First-principles data

crystal  symmetry  system  functional  remark  result
CaMg2InO  P4/mmm  -  LDA  -  DOS near EF (about ±0.4 eV) 0.317 states/eV per atom
NbTa2W3  Cmmm  -  r2SCAN+D3(BJ)  -  DOS near EF (about ±0.4 eV) 0.734 states/eV per atom
CuNi6Ru  P4/mmm  neutral Cu-on-Ru antisite defect, 32-atom cell  PBEsol  -  DOS near EF (about ±0.4 eV) 1.518 states/eV per atom; spin polarization ratio near the Fermi energy -17.00 %; max. atomic spin moment ms 0.413 Bohr magnetons
L10 NiPt  P4/mmm  Ir substituting for Pt, 1 in 16  BEEF-vdW  -  DOS near EF (about ±0.4 eV) 1.444 states/eV per atom; spin polarization ratio near the Fermi energy -30.91 %; total spin magnetic moment of the cell 16.12 Bohr magnetons; max. atomic spin moment ms 0.685 Bohr magnetons
NbTiZn4  F-43m  Cu on the Zn site, 1 in 16  HSE06  doubtful: the cells may be in different spin or electronic states, so their differences needn't come from the stated change  DOS near EF (about ±0.4 eV) 0.381 states/eV per atom
Pt3Ti4  R-3  Hf on the Ti site (site 2 of 3), 1 in 16  HSE06  -  DOS near EF (about ±0.4 eV) 0.687 states/eV per atom
Al3Fe6Hf2Zr  Immm  -  OFR2  -  DOS near EF (about ±0.4 eV) 0.983 states/eV per atom; spin polarization ratio near the Fermi energy -56.77 %; max. atomic spin moment ms 0.550 Bohr magnetons
HfNi2Si2  I4/mmm  -  SCAN  -  DOS near EF (about ±0.4 eV) 0.539 states/eV per atom